First-principles data

the reaction Ru(EtCp)(dmpd)* + H* → Ru(dmpd)* + EtCpH* on Ru(0001) (EtCpH: 1-ethylcyclopentadiene, dmpd: 2,4-dimethylpentadienyl) was studied in RPBE//rev-vdW-DF2 (remark: an adsorbed state has a lower form, perhaps behind a barrier; the path may rise further; only an estimate, as no saddle converged), where its activation barrier from reactants adsorbed at infinite separation equals 1.42 eV.